Computed values

- θ-CuGa2 [P4/mmm], +4.5% biaxial strain in the (001) plane, other dimensions held: PET-OMat-S (machine-learned potential) (remark: without LO-TO splitting) highest phonon wavenumber at q = 0 (without LO–TO splitting) 195 cm⁻¹
- Ta2TiMgO8 [P2]: DFT-PBEsol ΔHf -2.97 eV atom⁻¹
- BiSbO4 [Cmmm], under uniaxial strain of +0.8% in the [001] direction: DFT-PBE lowest zone-center optical phonon frequency (negative if imaginary) 74.59 cm⁻¹, ⟨ε∞⟩ 6.489
- rutile FeF2: DFT-PBE calculated bandgap 0.51 eV
- Al2YLuO6 [P4/mmm]: DFT-PBE ΔHf -3.17 eV atom⁻¹
- Mn2RbCsF10 [Pmc21]: PBE+U lattice constant a 5.462 Å, lattice constant b 7.922 Å, c lattice constant 11.42 Å
- ZrTiGe2Si2 [P2], +1% biaxial strain in the (001) plane: MACE-MPA-0 (machine-learned potential) cell volume per atom 16.4 Å³ per atom
- SiGe [P3m1], at p = 2 GPa: GFN1-xTB (tight binding) cell volume per atom 22.5 Å³ per atom